First-principles data

Ti₂CrCN₂ (space group I4mm) | DFT-PBEsol (remark: not the ground state) | heat of formation -1.16 eV atom⁻¹
ZrAuIn (space group P63/mmc) | r2SCAN+SOC (remark: doubtful: it includes the strain energy of another functional's geometry) | heat of formation -0.53 eV atom⁻¹